Simulation summary

Fe3Ni (space group P4/mmm) by r2SCAN meta-GGA → incompressibility 186 GPa
PbBiO(AsO4) (space group C2/m), (11-1) surface by r2SCAN meta-GGA → surface formation energy 0.33 J m⁻²